Formula & Symmetry & Case & Functional & Result \\
\hline
GaIn3Sb4 & No. 8 & - & MACE-MPA-0 (machine-learned potential) & lowest optical-branch frequency at the BZ center (negative for an imaginary mode) 37.52 1/cm \\
Ni3Cu3Sn2 & Pm & +0.75% uniaxial strain along [001] & PBEsol & maximum distance from Ni to its first-shell neighbors 2.823 Å; average Poisson strain -0.251 % \\
TaPb2RuO6 & No. 225 & (111)-plane biaxial strain: -3% & PBEsol & net magnetic moment μ 0.10 μB/atom \\
Mo2Ni & No. 225 & - & PBEsol & volume per atom 15.3 A^3/atom \\